Computed values

1. NiPd2Zn (space group Fm-3m): optB88-vdW ΔE_f -0.28 eV per atom
2. Si3C (space group Pmn2_1), (100) in-plane biaxial strain of -1.5%, no out-of-plane cell relaxation: PBEsol (remark: doubtful) λ_e-ph 0.328, average distance an electron travels between collisions at 300 K 11.03 nm
3. CoP2O6 (space group P-31m): HSE06 (remark: not the ground state) Voigt–Reuss–Hill shear modulus 116.6 GPa, VRH Young's modulus 293.6 GPa, C11 534.7 GPa, C12 183.6 GPa, C13 74.71 GPa, C33 256.9 GPa
4. calcite CaCO3, +1.5% (10-10) biaxial strain: PBEsol lowest optical phonon frequency at Γ (imaginary shown as negative) 104.4 cm⁻¹, average κ_L at 300 K 3.120 W/(m K), basal-plane (⊥ c) lattice thermal conductivity at T = 300 K 3.140 W/(m K), phonon thermal conductivity along the c-axis at 300 K 3.080 W/(m K), average lattice thermal conductivity of the isotopically pure crystal at 300 K 3.134 W/(m K); vs lab value: unstrained CaCO3 (calcite, R-3c): thermal conductivity = 3.4 W/(m K), thermal conductivity = 4.6 W/(m K) (single crystal, in the basal plane, 273 K), thermal conductivity = 5.5 W/(m K) (along c, 273 K)
5. Ti2Ge (space group I4/mmm): MACE-MPA-0 (machine-learned potential) energy relative to the P-62m phase 5.94 meV atom⁻¹
6. Zr3ScAu4 (space group I4mm): PBEsol calculated VBM–CBM gap 0.00 eV
7. NaSnCl3 (space group Cmc2_1): r²SCAN+rVV10 (remark: without LO-TO splitting) ω_max(Γ) 255 cm⁻¹
8. YTiInAl (space group P4mm), at the lattice parameters of YScInAl: WC magnetic moment 0.23 Bohr magnetons per atom
9. HfIn2 (space group P4/mmm): HSE06 ΔE_f -0.12 eV per atom
10. Mo2PtRh (space group Pmm2): SevenNet-0 (machine-learned potential) ΔE_f -0.36 eV per atom
11. TaCoCu4 (space group F-43m): PBEsol+SOC density of electronic states g(E) within roughly 0.2 eV on either side of the Fermi level 0.395 states/eV per atom
12. CsF2 (space group I4/mmm), +1.8% shear strain between [110] and [001]: HSE06 calculated VBM–CBM gap 0.00 eV